DFT results

Ru(acac)2(CO)2 adsorbed on Ru(10-15) precovered with 5.9 CO per nm², 1.69 nm² cell, acac: acetylacetonate; rev-vdW-DF2; maximum Ru–C bond distance in the adsorbate 2.24 Å